Computed values

| Compound | Space group | Method | ΔH$_{mix}$ relative to ZrMnZn$_{4}$ (F$\bar{4}$3m) and ZrMnCu$_{4}$ (F$\bar{4}$3m) [meV atom⁻¹] |
|---|---|---|---|
| ZrMnZnCu$_{3}$ | R3m, #160 | LDA | -14.33 |